When an As vacancy near the HfO2/Ga-terminated GaAs(001) interface (GaAs side of interface 1 (upper cation-terminated (001) face, against HfO2), 1.8 Å deep, coordinated by 4 Ga) is calculated with r2SCAN (remark: one site in one model; the defect moves or rebonds away from this site; includes a wider rearrangement of the stack; not converged with the cell's size; the same calculation in HSE06 missed its lab check), the spacing of the (q/q−1) and (q+1/q) charge transition levels, U_eff = ε(q/q−1) − ε(q+1/q), at q = -2 is -1.03 eV and the spacing of the (q/q−1) and (q+1/q) charge transition levels, U_eff = ε(q/q−1) − ε(q+1/q), at q = -3 is 1.63 eV.
We ran HISS on an C atom in an interstitial position near the boundary between nitrided SiO2 and 4H-SiC polar faces (0.6 Å into the amorphous SiO2 from interface 2, the C face, (000-1), of 4H-SiC against nitrided SiO2, bonded to 1 C + 1 O at charge +2, bonded to 1 C + 1 O + 1 Si at charge -2) (remark: one site in one model; includes a wider rearrangement of the stack; the defect moves or rebonds away from this site; the same calculation in HSE06 missed its lab check) and found that its spacing of the (q/q−1) and (q+1/q) charge transition levels, U_eff = ε(q/q−1) − ε(q+1/q), at q = 0 is 3.44 eV and its spacing of the (q/q−1) and (q+1/q) charge transition levels, U_eff = ε(q/q−1) − ε(q+1/q), at q = -1 is 1.35 eV.
When interstitial H near the interfaces of the Hf0.5Zr0.5O2/SiO2 stack on Si(001) (2.3 Angstrom into the amorphous Hf0.5Zr0.5O2 layer from interface 2, the first SiO2–Hf0.5Zr0.5O2 interface, bonded to 1 O at charge +1, to 2 Hf at charge -1) is calculated with r2SCAN (remark: one site in one model; includes a wider rearrangement of the stack; the H stays a proton, with its electrons on the stack's own atoms; not converged with the cell's size; the same calculation in HSE06 missed its lab check), the spacing of the (q/q−1) and (q+1/q) charge transition levels, U_eff = ε(q/q−1) − ε(q+1/q), at q = 0 is -1.68 eV.
When a silicon vacancy (V_Si) in the vicinity of the Si(111)-SiO2 interface (0.7 Å inside Si, measured from interface 2, 1 O + 3 Si bonded) is calculated with HSE06 (remark: one site in one model; not converged with the cell's size; this method missed its lab check), the spacing of the (q/q−1) and (q+1/q) charge transition levels, U_eff = ε(q/q−1) − ε(q+1/q), at q = 0 is 0.95 eV and the spacing of the (q/q−1) and (q+1/q) charge transition levels, U_eff = ε(q/q−1) − ε(q+1/q), at q = -1 is 0.46 eV.
We ran HSE06 on Ga interstitial near the amorphous HfO2/amorphous In3GaZn2O8 interface (0.0 Å into the amorphous In3GaZn2O8 from interface 2, bonded to 4 O at charge +3, bonded to 1 Ga + 3 O at charge +1) (remark: one site in one model; includes a wider rearrangement of the stack; not converged with the cell's size; this method missed its lab check) and found that its spacing of the (q/q−1) and (q+1/q) charge transition levels, U_eff = ε(q/q−1) − ε(q+1/q), at q = +2 is -1.91 eV.
When Zn replacing Si near the interface of an amorphous SiO2 layer on amorphous InGaZnO4 (distance to interface 2 = 5.7 Å, in a-SiO2, O coordination number 4) is calculated with TASK (remark: one site in one model; includes a wider rearrangement of the stack; involves a charge at which the stack's own anions bond to each other; the same calculation in HSE06 missed its lab check), the spacing of the (q/q−1) and (q+1/q) charge transition levels, U_eff = ε(q/q−1) − ε(q+1/q), at q = -1 is 0.14 eV.
We ran HSE06 on an O vacancy near the interface of amorphous ZrO2 on amorphous Al2O3 (0.6 Å into the amorphous ZrO2 from interface 1, at a site bonded to 3 Zr) (remark: one site in one model; not converged with the cell's size; a lower structure may be missing; this method missed its lab check) and found that its spacing of the (q/q−1) and (q+1/q) charge transition levels, U_eff = ε(q/q−1) − ε(q+1/q), at q = +1 is 0.02 eV.
When V_O near the SiO2/relaxed Si0.25Ge0.75(001) interface (distance to interface 2 = 1.6 Å, in a-SiO2, Si coordination number 2) is calculated with r2SCAN (remark: one site in one model; the same calculation in HSE06 missed its lab check), the spacing of the (q/q−1) and (q+1/q) charge transition levels, U_eff = ε(q/q−1) − ε(q+1/q), at q = +1 is -2.26 eV.
When O_As near the interface of Al2O3 on In0.5Ga0.5As(001) with As termination (d = 4.4 Å from interface 1 on the In0.5Ga0.5As side, upper In0.5Ga0.5As (001) face with As termination contacting Al2O3, 2×Ga + 2×In coordination) is calculated with HSE06 (remark: one site in one model; includes a wider rearrangement of the stack; this method missed its lab check), the spacing of the (q/q−1) and (q+1/q) charge transition levels, U_eff = ε(q/q−1) − ε(q+1/q), at q = 0 is -0.46 eV.
We ran DD-PBE0 on interstitial O in amorphous Ga-Zn oxide (Ga:Zn = 5:1) (at a site where it rests at charge 0 as a peroxide ion, with O bonded to Ga at 1.92 Å, Ga at 2.02 Å, and O bonded to Zn at 1.99 Å, Ga at 2.05 Å) (remark: a learned potential made the glass; not checked against measurements, and a related check on crystals missed; a single hole may be bound too weakly; one site in one model) and found that its effective U parameter (correlation energy) is -0.15 eV.
We ran HISS on an interstitial H atom near the interface of Al0.25Ga0.75As strained in-plane to GaAs(001) (depth 5.7 Å in GaAs from interface 1, 1 As + 1 Ga neighbours for q = +1, 1 Ga for q = -1) (remark: one site in one model; its depth differs with its charge; the same calculation in HSE06 missed its lab check) and found that its spacing of the (q/q−1) and (q+1/q) charge transition levels, U_eff = ε(q/q−1) − ε(q+1/q), at q = 0 is -0.81 eV.
We ran r2SCAN on (O2)_i in amorphous In–Ga–Zn–O (In:Ga:Zn = 3:1:1) (void-adjacent site where it sits as triplet O2 in charge state 0, neither O bonded to a metal) (remark: a learned potential made the glass; not checked against measurements, and a related check on crystals missed; one site in one model; includes a lasting rearrangement of the glass) and found that its effective U parameter (correlation energy) is -0.11 eV.